bare Mo(110) vs. a-HfO$_2$ (6.7 OH/nm²), initial uptake of tetrakis(dimethylamido)hafnium after the inhibitor (dimethylamino)trimethylsilane (100 Pa; a layer with a one-molecule gap in each cell wherever it stays), partial pressure of the precursor: 10 Pa by transition-state theory on r2SCAN+rVV10 (no better than guessing on published processes) (remark: this method missed its lab check on sticking probabilities; first steps on ideal surfaces, not a film's selectivity; one patch of a glass that a learned potential made; this approach missed its lab check on selectivity; uptake on HfO2 is rough; uptake on Mo(110) may be too high) -> lg of the substrate-to-substrate uptake rate ratio, Mo(110) divided by HfO$_2$, T = 150 °C 0.0, lg of the substrate-to-substrate uptake rate ratio, Mo(110) divided by HfO$_2$, T = 250 °C 0.0